## amorphous Zn2SiO4, reaction Zn-O + H2 → Zn-H + H-O of one molecule with one Zn-O bond, at one 2.07 Å bond picked as typical, with the attacked Zn bonded to 5 O, and the leaving O to 1 Si and 3 Zn at angles of 96°, 117° and 121° to the bond
rev-vdW-DF2 on r²SCAN+rVV10 geometries results
remark: the same calculation in r2SCAN+rVV10 missed its lab check on reaction energies; a learned potential made the glass; other bonds change too; the search is unsure in glasses with a metal; reducing the cations instead may be far more favourable
reaction energy (from the free gas and the empty glass, negative if favourable): 1.57 eV